First-principles data

Q: What does HSE06 give for zirconium incorporated on the cadmium sublattice in Mg<sub>3</sub>CdTe<sub>4</sub> (P-43m, cubic) (an ordered alloy)?
A: The distance from the Zr atom to its nearest neighbour, Te (charge +2) is 2.75 Å, the displacement of the Zr atom from the lattice site (charge +2) is 0.01 Å, the distance from the Zr atom to its nearest neighbour, Te (charge 0) is 2.87 Å and the displacement of the Zr atom from the lattice site (charge 0) is 0.00 Å.